formula, space group, functional, result, measured
Fe3Sb2, C2/m, r2SCAN+rVV10, density 7.04 g cm⁻³; decomposition energy ΔEd (compound minus competing phases) 36 meV atom⁻¹; atomisation energy per atom 4.04 eV per atom, -
Ir2WTe6, P-1, r2SCAN+rVV10, density 9.70 g cm⁻³; decomposition energy ΔEd (compound minus competing phases) 36 meV atom⁻¹; atomisation energy per atom 4.52 eV per atom; total density of states (TDOS) at EF 0.27 per eV per atom, -
Ti3PtP2, P-6m2, r2SCAN+rVV10, density 6.94 g cm⁻³; decomposition energy ΔEd (compound minus competing phases) 226 meV atom⁻¹; atomisation energy per atom 5.67 eV per atom; total density of states (TDOS) at EF 0.65 per eV per atom, -
B1 RbBr, -, DFT (r2SCAN), density 3.31 g cm⁻³; atomisation energy per atom 3.03 eV per atom, "density = 3.35 g/cm³ (cubic, 298 K), cohesive energy = 3.05 eV per atom"
Ti4O3N2, Immm, DFT (r2SCAN), density 4.92 g cm⁻³; decomposition energy ΔEd (compound minus competing phases) 4 meV atom⁻¹; atomisation energy per atom 6.71 eV per atom; total density of states (TDOS) at EF 0.36 per eV per atom, -
MnFeVO5, Pnma, r2SCAN+U, density 3.82 g cm⁻³; decomposition energy ΔEd (compound minus competing phases) 53 meV atom⁻¹, -
Y2RuO7, Cmcm, r2SCAN+rVV10, density 4.51 g cm⁻³; decomposition energy ΔEd (compound minus competing phases) 189 meV atom⁻¹; atomisation energy per atom 5.77 eV per atom; total density of states (TDOS) at EF 0.31 per eV per atom, -
ordered Ge0.4Si0.6Se, P-4m2, r2SCAN+rVV10, density 4.32 g cm⁻³; decomposition energy ΔEd (compound minus competing phases) 91 meV atom⁻¹; atomisation energy per atom 3.89 eV per atom; total density of states (TDOS) at EF 0.02 per eV per atom, -
Ag3AlP2, P2, r2SCAN+rVV10, density 6.12 g cm⁻³; decomposition energy ΔEd (compound minus competing phases) 89 meV atom⁻¹; atomisation energy per atom 3.56 eV per atom; total density of states (TDOS) at EF 0.15 per eV per atom, -
LiNiCo2O4, Imma, r2SCAN+U, density 5.68 g cm⁻³, -
BiSc2AlTe5, P3m1, r2SCAN+rVV10, density 5.67 g cm⁻³; decomposition energy ΔEd (compound minus competing phases) 38 meV atom⁻¹; atomisation energy per atom 3.97 eV per atom; total density of states (TDOS) at EF 0.06 per eV per atom, -
Mn2O3, C2/c, r2SCAN+U, density 5.09 g cm⁻³; decomposition energy ΔEd (compound minus competing phases) 54 meV atom⁻¹, "Mn2O3 (α, Ia-3): density = 4.89 g/cm³ (298 K)"